Cs₂MoF₅ in P4/mmm, no. 123, biaxially strained by +0.75% in the (001) plane by r²SCAN+SOC (remark: not the ground state) => net magnetic moment 0.37 μB per atom
AlSnTe₃ in P3̄1m, no. 162 by r²SCAN+rVV10 => formation energy -0.28 eV per atom